tetragonal BaCoGe$_2$O$_6$ (space group No. 87) by r2SCAN+U → density 4.68 g/cm³, energy above competing phases 93 meV/atom
monoclinic Cs$_2$CoO$_3$ (space group No. 12) by r2SCAN+U → density 4.69 g/cm³, energy above competing phases 33 meV/atom
orthorhombic KPO$_3$ (space group No. 36) by r2SCAN+rVV10 → density 2.50 g/cm³, energy above competing phases 20 meV/atom, cohesive energy 5.07 eV/atom [experiment: KPO3 (phase not stated): density 2.39 g/cm³]
ThOF2 (space group P21/m) by r2SCAN meta-GGA → density 7.54 g/cm³, cohesive energy 6.93 eV/atom [experiment: ThOF2 (phase not stated): density 9.1 g/cm³]
CaTc2Si2 (space group I4/mmm) by DFT (PBEsol) → density 5.72 g/cm³, states at Fermi level 0.70 per eV per atom
orthorhombic Ca$_2$Sn by DFT (PBE) → density 3.43 g/cm³, cohesive energy 2.98 eV/atom, states at Fermi level 0.03 per eV per atom [experiment: density 3.47 g/cm³ (single crystal, 273 K)]
tetragonal Ba$_3$Nb$_4$O$_{13}$ (space group No. 139), no spin by r2SCAN meta-GGA → density 5.84 g/cm³, cohesive energy 6.49 eV/atom
Zr$_2$CS MAX phase (space group No. 194) by r2SCAN meta-GGA → density 6.08 g/cm³, cohesive energy 6.96 eV/atom, states at Fermi level 0.151 per eV per atom [experiment: density 6.2 g/cm³ (theoretical density from lattice parameters)]
triclinic Nb$_9$O$_{18}$I$_{10}$ (space group No. 2) by r2SCAN+rVV10 → density 4.41 g/cm³, energy above competing phases 28 meV/atom, cohesive energy 5.57 eV/atom
tetragonal LiV$_4$O$_5$ (space group No. 87) by r2SCAN meta-GGA → density 5.17 g/cm³, energy above competing phases 6 meV/atom, cohesive energy 5.83 eV/atom, states at Fermi level 0.40 per eV per atom
tetragonal CaIr$_2$Ge$_2$ (space group No. 139) by r2SCAN meta-GGA → density 10.56 g/cm³, energy above competing phases -99 meV/atom, cohesive energy 5.55 eV/atom, states at Fermi level 0.25 per eV per atom
rhombohedral Ta$_9$C$_8$O$_2$ (space group No. 166) by r2SCAN+rVV10 → density 13.63 g/cm³, energy above competing phases 54 meV/atom, cohesive energy 8.52 eV/atom, states at Fermi level 0.28 per eV per atom
monoclinic KTlPb$_2$S$_3$ (space group No. 11) by r2SCAN+rVV10 → density 6.22 g/cm³, cohesive energy 3.43 eV/atom
LuAlO3 (space group Imma) by r2SCAN meta-GGA → density 8.37 g/cm³, energy above competing phases 57 meV/atom, cohesive energy 6.85 eV/atom [experiment: LuAlO3 (perovskite, Pnma): density 8.34 g/cm³ (single crystal)]
orthorhombic Sc$_2$P$_3$ (space group No. 31) by r2SCAN meta-GGA → density 3.26 g/cm³, energy above competing phases 69 meV/atom, cohesive energy 4.93 eV/atom, states at Fermi level 0.10 per eV per atom
orthorhombic K$_5$AuO$_2$I$_2$ (space group No. 55) by DFT (PBE) → density 3.85 g/cm³, energy above competing phases -16 meV/atom, cohesive energy 2.87 eV/atom